LDA run on Pt8TaZr (Cmmm) finished: DOS within ~0.2 eV of EF = 1.017 states/eV per atom
PET-OMAD-S (machine-learned potential) run on PbZrSe3 (Pnma) finished: ΔEf = -0.99 eV atom⁻¹
HSE06 run on Al4InN2P3 (R3m) finished: cell parameter a = 3.643 Å, lattice constant c = 44.84 Å, D_calc = 3.322 g/cm3, mean nearest-neighbour (NN) spacing = 2.107 Å, minimum distance from P to its nearest neighbors = 2.292 Å, maximum first-shell bond length around phosphorus = 2.531 Å
r2SCAN run on VLaSrO4 (Cmmm) finished: D_calc = 5.994 g/cm3, mean nearest-neighbour (NN) spacing = 2.114 Å, cell parameter a = 5.463 Å, unit-cell parameter b = 12.57 Å, lattice constant c = 5.511 Å
r2SCAN run on ordered AlAs0.75Sb0.25 (P-4m2) (remark: doubtful) finished: me* = 0.25 mₑ
HSE06 run on LaAlF6 (Fm-3m) finished: calculated VBM–CBM gap = 9.28 eV
r2SCAN+D3(BJ) run on HfTiPtS6 (P3m1) finished: ΔEf = -1.31 eV atom⁻¹
r2SCAN+rVV10 run on HgPbSe2 (Amm2), P = 1 GPa finished: average volume per atom = 25.6 Å^3/atom
rev-vdW-DF2 run on HfTiBr6 (P-31m), +3% biaxial strain in the (11-20) plane (remark: doubtful: the k-mesh, or the interpolation on it, may be too coarse) finished: magnetic moment = 0.07 μB per atom
rev-vdW-DF2 run on W7Ta (Immm) finished: ΔEf = -0.05 eV atom⁻¹
PBEsol+D3(BJ) run on ordered Ga0.875Al0.125S (P3m1), (0001)-plane biaxial strain: +2% finished: hole eff. mass (directional harmonic avg.) = 0.588 mₑ
HSE06 run on CsHgTlCl6 (P312) finished: calculated minimum vertical band gap = 3.423 eV